Calculated properties

Formula  Case  Functional  Remark  Result
bond scission of adsorbed (CH3)3CN that gives CH3C(CH2)(CH3)N* and H* on molybdenum (110)  -  harmonic transition-state theory on rev-vdW-DF2  this method missed its lab check on barriers  base-10 logarithm of the forward reaction rate constant in s⁻¹ at 200 °C 5.0; base-10 logarithm of the forward reaction rate constant in s⁻¹ at 300 °C 6.4; base-10 logarithm of the forward reaction rate constant in s⁻¹ at 400 °C 7.3; log10 of the reverse reaction rate per site in s⁻¹ at unit coverages and 300 °C 3.7
bond scission of adsorbed CH3C(C)CHC(C)CH2 that gives CH3C(C)CHC(C)CH* and H* on ruthenium (0001)  -  harmonic transition-state theory on r2SCAN+rVV10//rev-vdW-DF2  the same calculation in rev-vdW-DF2 missed its lab check on barriers  base-10 logarithm of the forward reaction rate constant in s⁻¹ at 200 °C 6.5; base-10 logarithm of the forward reaction rate constant in s⁻¹ at 300 °C 7.7; base-10 logarithm of the forward reaction rate constant in s⁻¹ at 400 °C 8.5; log10 of the reverse reaction rate per site in s⁻¹ at unit coverages and 300 °C 8.2
decomposition of chemisorbed or physisorbed SiH2CH2CHCH2 to surface-bound SiHCH2CHCH2 and H on Ni/Si-terminated NiSi(111)  -  harmonic transition-state theory on optB88-vdW//rev-vdW-DF2  the same calculation in rev-vdW-DF2 missed its lab check on barriers; the barrier may be too low, as DFT didn't follow the whole path  base-10 logarithm of the forward reaction rate constant in s⁻¹ at 200 °C 7.5; base-10 logarithm of the forward reaction rate constant in s⁻¹ at 300 °C 8.5; base-10 logarithm of the forward reaction rate constant in s⁻¹ at 400 °C 9.1
the reaction RhCl(CO)2* → Rh(CO)2* + Cl* on Rh(111) precovered with 23.8 B per nm²  1.01 nm² cell  harmonic transition-state theory on rev-vdW-DF2  this method missed its lab check on clean surfaces' barriers; the surface itself rearranges; an adsorbed state may be short-lived; it may split as it lands; the layer has a lower arrangement that the search missed; the barrier may be too high, as the path starts above the reactants' lowest state; the saddle has no imaginary mode on a rigid slab; the layer rearranges into a lower form than its reference; may be too fast, as any rise to the separated fragments isn't counted  base-10 logarithm of the forward reaction rate constant in s⁻¹ at 200 °C 8.1; base-10 logarithm of the forward reaction rate constant in s⁻¹ at 300 °C 8.8; base-10 logarithm of the forward reaction rate constant in s⁻¹ at 400 °C 9.4
reaction IrO(MeCp)* → Ir(MeCp)* + O* on Ir(111)  -  harmonic transition-state theory on r2SCAN+rVV10//rev-vdW-DF2  the same calculation in rev-vdW-DF2 missed its lab check on barriers  base-10 logarithm of the forward reaction rate constant in s⁻¹ at 200 °C 8.0; base-10 logarithm of the forward reaction rate constant in s⁻¹ at 300 °C 9.1; base-10 logarithm of the forward reaction rate constant in s⁻¹ at 400 °C 9.9; log10 of the reverse reaction rate per site in s⁻¹ at unit coverages and 300 °C 5.2
surface reaction SiHCl* → SiCl* + H* on the Si-terminated PtSi(011) surface (axes b < a < c)  -  harmonic transition-state theory on r2SCAN+rVV10//rev-vdW-DF2  the same calculation in rev-vdW-DF2 missed its lab check on barriers  base-10 logarithm of the forward reaction rate constant in s⁻¹ at 200 °C 9.5; base-10 logarithm of the forward reaction rate constant in s⁻¹ at 300 °C 10.2; base-10 logarithm of the forward reaction rate constant in s⁻¹ at 400 °C 10.7; log10 of the reverse reaction rate per site in s⁻¹ at unit coverages and 300 °C 5.0